Q: What does a calculation of effective masses (r2SCAN on HSE06's structure, without spin-orbit coupling) give for Cd₃SiO₅ (tricadmium silicate) (P-43m, no. 215) (remark: or more)?
A: The splitting between the lowest and next conduction bands at the conduction band minimum is 5.00 eV and the minimum energy separation to the next conduction band for states near the CBM is 5.00 eV.